Simulation summary

| crystal | space group | system | theory | remark | result |
|---|---|---|---|---|---|
| monoclinic RbKAuSb | P21/m, monoclinic | neutral potassium-site vacancy (VK), calculated in a cell of 32 atoms | LDA | doubtful | M_tot per cell 0.495 μ_B; maximum atom-resolved spin moment 0.038 μ_B |
| tetragonal SrRhGa3 | I4mm, tetragonal | (1 0 0) face, film thickness 10.8 Å | rev-vdW-DF2 | - | work function φ 3.8 eV |